With LAK, we obtain for platinum substituting for vanadium (Pt_V) in wakefieldite (yttrium orthovanadate) (doped with 16.7% platinum) a total magnetic moment per cell of 1 Bohr magnetons and a largest local spin magnetic moment μ_spin of 0.466 Bohr magnetons.

Calculations on Y4O2IBr3 in Cm with r2SCAN+D3(BJ) yield an E_f of -2.6 eV atom⁻¹.

With PET-OMat-S+D3(BJ) (machine-learned potential), we obtain for a two-dimensional (2D) nanosheet of Bi₂Sb₄SeTe₈ in No. 8 (2-layer-thick film) a cleavage energy Ecl of 0.4 J/m².

Calculations on NiAs-type aluminum arsenide in No. 194 with LDA yield a DOS near EF (about ±0.4 eV) of 0.236 states/eV per atom.

With LDA, we obtain for the neutral nitrogen vacancy (V_N) (next to 2 Hf and 4 Ti) in HfTi₄C₂N₃ in No. 12 (supercell of 30 atoms) a DOS near EF (about ±0.4 eV) of 0.332 states/eV per atom.

Calculations on MgNi₂O₄ in No. 12 with GGA-PBEsol (remark: doubtful: the average over energy may be far from the value at the Fermi level itself, and can even change the other way) yield a DOS near EF (about ±0.4 eV) of 0.429 states/eV per atom.

Calculations on Y₂CoIr₂Rh in No. 12 with GGA-PBEsol yield a DOS near EF (about ±0.4 eV) of 0.940 states/eV per atom, a G_VRH of 78.00 GPa, a polycrystalline Young's modulus (Hill) of 205.8 GPa, a maximum phonon frequency at Γ (simulation cell) of 253.6 cm-1, an excess enthalpy over a mechanical mixture of R3̄m Y₂Ir₃Rh and R3̄m Y₂Co₃Rh of -32.75 meV per atom and a Poisson's ratio (Voigt–Reuss–Hill average) of 0.319.

With GGA-PBEsol, we obtain for a (100) slab of SrRhPdP₂ in No. 119 (d_slab = 6.2 Å) an E_surf of 1.0 J/m².